Calculated properties

At the r²SCAN+rVV10 shifted to the HSE06 gap level, BaPuCl6 [No. 148] shows a refractive index at 589 nm (across c) of 1.80 and a refractive index at 589 nm (along c) of 1.84.